| compound | system | method | result |
|---|---|---|---|
| protolytic cleavage of a ligand from Co(CH2CHCH2)(CO)3 by (CH3)3CNH2 yielding Co((CH3)3CNH)(CO)3 and CH3CHCH2 in the gas phase | - | ωB97X-D3(BJ) | length of the first reactant's cobalt–carbon bond undergoing reaction 1.99 Å; Mayer bond order (MBO) of the reactive Co–C bond in the first reactant 1.93; Hirshfeld atomic charge on cobalt in reactant 1 -0.02 e; r(H-N) for the reacting bond of reactant 2 1.02 Å; Mayer bond order of the reacting H-N bond in the second reactant 0.99 |
| an intermediate of the gas-phase ligand exchange Co(CH2CHCH2)(CO)3 + TiCl4 → CoCl(CO)3 + Ti(CH2CHCH2)Cl3 | singlet, with both the old and the new bonds | ωB97X-V | r_Co–C (bond cleaved in the reaction) 2.04 Å; Mayer bond index of the Co-C bond that the reaction cleaves 0.96; r_Ti–Cl (bond cleaved in the reaction) 2.34 Å; Mayer bond index of the Ti-Cl bond that the reaction cleaves 0.79; Co–Cl separation for the bond created by the reaction 2.31 Å; Mayer bond order of the Co–Cl bond formed in the reaction 0.49 |